| Formula | Space group | System | Method | Remark | Surface formation energy [J/m²] |
|---|---|---|---|---|---|
| AlPd8 | No. 139 | (001) surface plane, 7.7 Å thick | MEAM (force field) | - | 1.75 |
| YTiNbIr2 | I-4m2 | (100) surface, 4.3 Å film | r2SCAN+SOC | - | 1.93 |
| Pt8Nb | No. 139 | (001) surface plane, 7.8 Å thick | SevenNet-l3i5 (machine-learned potential) | - | 1.68 |
| TiSiGe | Fdd2 | (010) surface, 6.5 Å film | DFT (r2SCAN) | - | 1.86 |
| In5ZnRh2 | No. 84 | (001) surface plane, 3.6 Å thick | r2SCAN+rVV10 | - | 1.44 |
| Ga2Pt2ScCa | No. 164 | (11-20) surface plane, 8.7 Å thick | PET-OMAD-S (machine-learned potential) | - | 1.31 |
| AlLuMgO4 | No. 160 | (11-20) surface plane, 8.4 Å thick | optB88-vdW | doubtful: it includes the strain energy of another functional's geometry | 1.47 |
| RhV2C | No. 160 | (11-20) surface plane, 8.5 Å thick | DFT (r2SCAN) | - | 2.97 |